Computed values

Calculations on the (001) face of NiAu₈ in I4/mmm, tetragonal (8.0 Å thick) with mBEEF (remark: doubtful: it includes the strain energy of another functional's geometry) yield a specific surface energy of 1.0 J/m².
Calculations on the (112̄0) face of InGaAs₂ in R3̄m, rhombohedral (9.6 Å thick) with DFT-r2SCAN yield a specific surface energy of 0.3 J/m².
Calculations on the (110) face of Sc₆Se₅ in C2/m, monoclinic (10.8 Å thick) with DFT-r2SCAN yield a specific surface energy of 1.0 J/m².
Calculations on the (112̄0) face of Cd₄ZnO₅ in R3m, rhombohedral (3.5 Å thick) with vdW-DF-C09 (remark: doubtful: it includes the strain energy of another functional's geometry) yield a specific surface energy of 0.9 J/m².